Q: What does r2SCAN give for C1 (CaF2-type) CoSi2 with Cu substituted on Co sites at the Σ11 (113)[1-10] symmetric tilt grain boundary (substituting on the most open Co site, one solute atom per 0.94 nm²) (remark: not checked against measurements)?
A: The ΔE_seg from a substitutional site in bulk CoSi2 (negative = attractive) is 0.15 eV.

Task: estimate the PBEsol result for Cl substituting for Co at the coincidence interface of Si-terminated CoSi2(111) with β-Si3N4(0001) (one solute atom per 0.49 nm², matched at 4:1 surface cells, rotated by 0°, Si3N4 strained by -1.2% and -1.2%) (remark: not checked against measurements; an idealized interface, with no sites tried inside the Si3N4; the solute relaxes over 1 Å off that site).
Answer: minimum segregation energy over all sites, relative to a substitutional site in bulk CoSi2 (negative if bound) -1.38 eV

Q: What does r2SCAN give for C-for-Si substitution at the Si-terminated CoSi2(111)/N-terminated TaN(0001) (WC-type) CSL interface (substituting on the most compressed Si site, one solute atom per 0.86 nm², matched at 7:12 surface cells, rotated by 10.9°, TaN strained by -2.2% and -2.2%) (remark: not checked against measurements; an idealized interface, with no sites tried inside the TaN; a lower structure may exist; the clean interface may be only metastable; the solute relaxes over 1 Å off that site)?
A: The ΔE_seg from a substitutional site in bulk CoSi2 (negative = attractive) is -1.03 eV.